DFT results

BaNiSi2 (space group Pmmn) | r2SCAN | elastic constant C11 163 GPa | elastic constant C12 64.9 GPa | elastic constant C13 19.7 GPa | elastic constant C22 129 GPa | elastic constant C23 33.0 GPa | elastic constant C33 120 GPa
CsAgMgTe₂ (space group I4̄m2) | r²SCAN+rVV10 | elastic constant C11 52.6 GPa | elastic constant C12 11.1 GPa | elastic constant C13 15.6 GPa | elastic constant C33 35.6 GPa | elastic constant C44 13.3 GPa | elastic constant C66 10.2 GPa
PdGeS₃ (space group C2/m) | r²SCAN+rVV10 | elastic constant C11 35.7 GPa | elastic constant C12 10.0 GPa | elastic constant C13 12.2 GPa | elastic constant C22 155 GPa | elastic constant C23 19.8 GPa | elastic constant C33 34.5 GPa
CrRhAs₂ (space group Pmn2₁) | r2SCAN | elastic constant C11 194 GPa | elastic constant C12 98.8 GPa | elastic constant C13 87.2 GPa | elastic constant C22 213 GPa | elastic constant C23 102 GPa | elastic constant C33 202 GPa
La₃SnO (space group C2/m) | r²SCAN+rVV10 | elastic constant C44 43.4 GPa | elastic constant C55 26.1 GPa | elastic constant C66 20.7 GPa | elastic constant C15 -6.5 GPa | elastic constant C25 -15.7 GPa | elastic constant C35 8.8 GPa
Bi₆TeO₁₂ (space group R3̄) | r2SCAN | elastic constant C11 97.1 GPa | elastic constant C12 43.8 GPa | elastic constant C13 44.8 GPa | elastic constant C33 203 GPa | elastic constant C44 24.6 GPa | elastic constant C14 14.0 GPa
cobalt antimony sulfide (space group P2₁3) | r2SCAN | elastic constant C11 269 GPa | elastic constant C12 44.0 GPa | elastic constant C44 81.8 GPa
CdZn3Te4 (space group P-43m) | r²SCAN+rVV10 | elastic constant C11 67.3 GPa | elastic constant C12 40.4 GPa | elastic constant C44 28.4 GPa
Hf₂TiNi₄Si₄ (space group Immm) | r2SCAN | elastic constant C44 113 GPa | elastic constant C55 111 GPa | elastic constant C66 136 GPa
Ba₈Pt₃Au (space group R3̄m) | r²SCAN+rVV10 | elastic constant C11 33.5 GPa | elastic constant C12 13.1 GPa | elastic constant C13 9.1 GPa | elastic constant C33 16.3 GPa | elastic constant C44 4.1 GPa | elastic constant C14 1.5 GPa
SrNiN (space group Pnma) | r2SCAN | elastic constant C11 119 GPa | elastic constant C12 47.4 GPa | elastic constant C13 59.2 GPa | elastic constant C22 121 GPa | elastic constant C23 56.1 GPa | elastic constant C33 113 GPa
PtAu8 (space group I4/mmm) | r2SCAN (remark: elastically unstable) | elastic constant C11 147 GPa | elastic constant C12 155 GPa | elastic constant C13 160 GPa | elastic constant C33 201 GPa | elastic constant C44 44.7 GPa | elastic constant C66 69.7 GPa
Li₅TlO₄ (space group P4₂/nmc) | r2SCAN | elastic constant C11 145 GPa | elastic constant C12 52.4 GPa | elastic constant C13 55.3 GPa | elastic constant C33 147 GPa | elastic constant C44 55.7 GPa | elastic constant C66 40.4 GPa
Pd₂Zn₃Al (space group C2/c) | r2SCAN | elastic constant C46 -3.1 GPa
Ni₂ZrSnO₆ (space group R3) | r²SCAN+U | elastic constant C11 309 GPa | elastic constant C12 148 GPa | elastic constant C13 135 GPa | elastic constant C33 267 GPa | elastic constant C44 96.2 GPa | elastic constant C14 -5.8 GPa
Zn₄MnTe₄Se (space group I4̄) | r²SCAN+rVV10 | elastic constant C16 7.7 GPa
La6FeGe2 (space group P-62m) | r2SCAN | elastic constant C11 83.2 GPa | elastic constant C12 34.0 GPa | elastic constant C13 29.3 GPa | elastic constant C33 79.9 GPa | elastic constant C44 30.9 GPa
BiCuO2 (space group C2/m) | r2SCAN | elastic constant C44 17.0 GPa | elastic constant C55 19.3 GPa | elastic constant C66 6.8 GPa | elastic constant C15 12.7 GPa | elastic constant C25 7.9 GPa | elastic constant C35 -1.0 GPa
NiSO4 (space group Cmcm) | r²SCAN+U | elastic constant C11 257 GPa | elastic constant C12 64.9 GPa | elastic constant C13 74.3 GPa | elastic constant C22 155 GPa | elastic constant C23 42.3 GPa | elastic constant C33 123 GPa
rutile cobalt(II) fluoride | r²SCAN+U | elastic constant C11 124 GPa | elastic constant C12 113 GPa | elastic constant C13 93.8 GPa | elastic constant C33 209 GPa | elastic constant C44 38.9 GPa | elastic constant C66 91.7 GPa
HfCo2Ga5 (space group I4/mmm) | r2SCAN | elastic constant C11 229 GPa | elastic constant C12 68.1 GPa | elastic constant C13 94.6 GPa | elastic constant C33 215 GPa | elastic constant C44 82.5 GPa | elastic constant C66 87.9 GPa
Nb2CSe2 (space group R-3m) | r²SCAN+rVV10 | elastic constant C11 258 GPa | elastic constant C12 52.3 GPa | elastic constant C13 22.9 GPa | elastic constant C33 56.6 GPa | elastic constant C44 12.2 GPa | elastic constant C14 -4.6 GPa
Rb₂HgSe₂ (space group Ibam) | r²SCAN+rVV10 | elastic constant C11 34.6 GPa | elastic constant C12 18.3 GPa | elastic constant C13 15.6 GPa | elastic constant C22 40.8 GPa | elastic constant C23 11.0 GPa | elastic constant C33 34.3 GPa
CoZr6Cl15 (space group Im-3m) | r2SCAN | elastic constant C11 73.3 GPa | elastic constant C12 12.8 GPa | elastic constant C44 16.5 GPa
Zr₂PdGa (space group Amm2) | r2SCAN | elastic constant C44 26.3 GPa | elastic constant C55 67.6 GPa | elastic constant C66 87.7 GPa
zinc dichromate (space group P2₁) | r2SCAN | elastic constant C46 -1.3 GPa
Ta₁₂WO₃₃ (space group C2) | r2SCAN | elastic constant C11 334 GPa | elastic constant C12 130 GPa | elastic constant C13 89.9 GPa | elastic constant C22 365 GPa | elastic constant C23 115 GPa | elastic constant C33 344 GPa
RbCuAl(PO₄)₂ (space group P2₁/c) | r2SCAN | elastic constant C46 -6.5 GPa
Mg8V5O16 (space group P1) | r²SCAN+U | elastic constant C11 297 GPa | elastic constant C12 104 GPa | elastic constant C13 103 GPa | elastic constant C22 287 GPa | elastic constant C23 104 GPa | elastic constant C33 293 GPa
Cs5Nb2S4Br9 (space group Immm) | r²SCAN+rVV10 | elastic constant C11 30.3 GPa | elastic constant C12 8.3 GPa | elastic constant C13 6.2 GPa | elastic constant C22 29.7 GPa | elastic constant C23 14.5 GPa | elastic constant C33 26.4 GPa
SrInF5 (space group C2/c) | r2SCAN | elastic constant C11 152 GPa | elastic constant C12 65.6 GPa | elastic constant C13 80.0 GPa | elastic constant C22 161 GPa | elastic constant C23 63.3 GPa | elastic constant C33 128 GPa
ZrGeSi (space group Cmcm) | r2SCAN | elastic constant C44 90.6 GPa | elastic constant C55 119 GPa | elastic constant C66 94.3 GPa